Computed values

We ran PBEsol on the band of the Si-O stretch of O bonded to Ru and Si (mixed with the bend of CH bonded to two C and Ru; C-C stretch of CH bonded to two C and Ru; 2 modes per cell) at the reacting site before the step O-Ru(C5H5)* + H2O → O-Ru(OH)* + CpH (earlier: RuCp2 binds at O-H and loses Cp as CpH) on α-cristobalite SiO2(101) surface with 4.9 single silanol groups per nm² (1.6 nm² cell) (remark: not checked against measurements; rough, from few k-points) and found that its absolute IR intensity A per cell (E ∥ surface, both directions summed) is 21 km/mol.
We ran PBEsol on the band of the Si-O stretch of OH bonded to Si (the higher in wavenumber of 2 such; one mode per cell) on OH/4H-SiC(0001) (1 ML, Si on-top sites) (1.0 nm² cell) (remark: not checked against measurements; an idealized termination) and found that its absolute IR intensity A per cell (E-field perpendicular to the surface) is 330 km/mol.
We ran PBEsol on the band of the antisymmetric N-H stretch of NH2 bonded to Hf (the higher in wavenumber of 2 such; one mode per cell) at the reacting site before the step N-HfCl(NH2)2* + NH3 → N-Hf(NH2)3* + HCl (earlier: HfCl4 binds at N-H and loses Cl as HCl, then NH3 replaces the grafted group's Cl with NH2, releasing HCl (twice)) on β-Si3N4(0001) with NH2 and NH coverages of 6.0 and 6.0 nm⁻² (1.5 nm² cell) (remark: not checked against measurements; rough, from few k-points) and found that its absolute IR intensity A per cell (E ∥ surface, both directions summed) is 1.0 km/mol.
We ran PBEsol on the band of the symmetric Si-H stretch of SiH2 bonded to two Ge (one mode per cell) at the reacting site before the step SiH2* → Si* + H2(g) (bridging the two atoms of one dimer (Ge and Ge)) on Si(001)-(2×1) with its outermost layer of Ge, otherwise H-terminated (2.4 nm² cell) (remark: not checked against measurements; rough, from few k-points) and found that its absolute IR intensity A per cell (E ∥ surface, both directions summed) is 0.0 km/mol.
When the band of the O-H stretch of OH bonded to Ga (one mode per cell) at the reacting site before the step O-SnMe3* + H2O → O-SnMe2(OH)* + CH4 (earlier: SnMe4 binds at O-H and loses Me as CH4) on amorphous InGaZnO4 with 6.9 OH per nm² (1.2 nm² cell) is calculated with rev-vdW-DF2 (remark: not checked against measurements; one small patch, and a learned potential made the glass), the absolute IR intensity A per cell (E-field perpendicular to the surface) is 4.6 km/mol.
We ran rev-vdW-DF2 on the band of the torsion of CH3 bonded to Si (mixed with the torsion of CH3 bonded to N; one mode per cell) at the reacting site after the step SiMe3* → SiMe2* + Me* (earlier: SiMe3(NMe2) dissociates at its bond to NMe2) on adsorbate-free Ru(0001) (1.0 nm² cell) (remark: not checked against measurements; the product may have lower forms) and found that its absolute IR intensity A per cell (E-field perpendicular to the surface) is 0.3 km/mol.
We ran rev-vdW-DF2 on the band of the bend of OH bonded to two Al and Ti (mixed with the bend of OH bonded to two Al; the 3rd highest in wavenumber of 4 such; one mode per cell) at the reacting site after the step O-SiMe3* + TiCl4 → O-TiCl3* + SiMe3Cl (earlier: SiMe3(NMe2) binds at O-H and loses NMe2 as HNMe2) on hydroxyl-terminated α-Al2O3(0001) (15.3 μ-OH/nm²) (1.4 nm² cell) (remark: not checked against measurements; the product may have lower forms) and found that its absolute IR intensity A per cell (E-field perpendicular to the surface) is 98 km/mol.
When the band of the antisymmetric Hf-O stretch of OH bonded to two Hf (mixed with the symmetric Hf-O stretch of OH bonded to two Hf; 2 modes per cell) at the reacting site before the step O-H* + HfCl4 → O-HfCl3* + HCl on hydroxylated m-HfO2(001) with 7.6 bridging OH/nm² (1.1 nm² cell) is calculated with PBEsol (remark: not checked against measurements; less sure, as it couples to atoms that were held), the absolute IR intensity A per cell (E-field perpendicular to the surface) is 10 km/mol.